First-principles data

formula  system  method  remark  ground-state QTAIM charge of Mo [e]  final-state partial charge on Mo from Bader analysis, including the charge of the core hole [e]  peak-to-peak variation of the initial-state molybdenum 3d5/2 shift among like atoms [eV]
clean Mo(110) surface  surface Mo atom (bonded to 10 Mo, and to Nb and Cl of the adsorbate; 0.1 Å above the adsorbate-free surface's top heavy atom; one of 4 alike) beside reacted NbCl5 (split into Cl2Nb (on Mo) and 3 × Cl (on Mo)), adsorbed at an areal density of 0.89/nm²  r2SCAN on r2SCAN+rVV10 geometries  other products may be lower  0.08  -0.37  0.31